Compound, Space group, Functional, Hole effective mass m_h* harmonically averaged over directions [m0]
ordered AlSe₀.₅S₀.₅, Pmn2₁, RPBE, 0.781